First-principles data

According to DFT-r2SCAN, Fe₈Al₃ (R3̄m, rhombohedral) has a mass density of 6.55 g/cc, an energy relative to competing phases of 25 meV per atom, a cohesive energy of 4.55 eV per atom and a density of states at the Fermi energy of 0.73 per eV per atom.
At the DFT-r2SCAN level, Be4TeO7 (F-43m) shows a mass density of 4.20 g/cc, an energy relative to competing phases of -62 meV per atom and a cohesive energy of 5.47 eV per atom. In experiments on Be4TeO7 (F-43m), the density is 4.2 g/cm³ (cubic, powder, measured density).
At the vdW-DF3-opt2 level, Ta₂Te₃ (C2/m, monoclinic) shows a mass density of 9.49 g/cc, an energy relative to competing phases of -9 meV per atom and a density of states at the Fermi energy of 0.47 per eV per atom.
According to r2SCAN+U, K₂ZrV₂O₈ (P3̄, trigonal) has a mass density of 2.85 g/cc and an energy relative to competing phases of 13 meV per atom.
At the DFT-r2SCAN level, MgScO(BO₃) (Pnma, orthorhombic) shows a mass density of 3.35 g/cc, an energy relative to competing phases of -11 meV per atom and a cohesive energy of 6.55 eV per atom. Experiment gives it a density of 3.325 g/cm³ (warwickite, X-ray diffraction).
At the DFT-r2SCAN level, K₂SnSe₃ (P1̄, triclinic) shows a mass density of 3.54 g/cc, an energy relative to competing phases of -5 meV per atom and a cohesive energy of 3.14 eV per atom. When K2SnSe3 (P-1) is measured, the density is 3.53 g/cm³ (triclinic, single crystal, calculated from X-ray cell).
According to r2SCAN+rVV10, La₂BiTe₅ (Amm2, orthorhombic) has a mass density of 7.12 g/cc, an energy relative to competing phases of 90 meV per atom, a cohesive energy of 4.14 eV per atom and a density of states at the Fermi energy of 0.23 per eV per atom.
According to DFT-r2SCAN, K2NiF4-type K₂CoF₄ (I4/mmm, tetragonal) has a mass density of 3.30 g/cc, an energy relative to competing phases of -10 meV per atom and a cohesive energy of 4.13 eV per atom. As measured, it has a density of 3.22 g/cm³.